Simulation summary

* MgAg2Cu (Fm-3m), (110) surface, 11.1 Å film: DFT-PBEsol E_vac − E_F 4.33 eV
* Mg4La2PdPt (Amm2): SevenNet-l3i5 (machine-learned potential) transverse elastic wave velocity in the polycrystal 1.498 km/s, elastic-constant Debye temperature T_D 175.2 K